Calculated properties

RbAl(CO3)2 (R-3m) was studied in r²SCAN+rVV10, where its modulus of rigidity equals 36 GPa and its Young's modulus of elasticity equals 94 GPa.